Computed values

According to r2SCAN, tetragonal FeLa$_{2}$MnSi$_{2}$ (P$\bar{4}$m2, tetragonal) has a crystallographic density D$_{x}$ of 5.75 g/cm3, a decomposition energy ΔE$_{d}$ (compound minus competing phases) of 60 meV/atom, a cohesive energy (E$_{coh}$) of 4.70 eV atom⁻¹ and a DOS at E$_{F}$ of 0.61 per eV per atom.
According to PBEsol, cubic antiperovskite CMgNi$_{3}$ has a magnetization M of 0.00 μB per atom.
According to r2SCAN, orthorhombic ordered Cs$_{0.6}$Na$_{0.4}$Br (Cmmm, orthorhombic) has a magnetization M of 0.00 μB per atom.
At the r2SCAN level, a C15 LaOs$_{2}$(111) slab (Fd$\bar{3}$m, cubic) shows a γ$_{surf}$ of 1.33 J/m².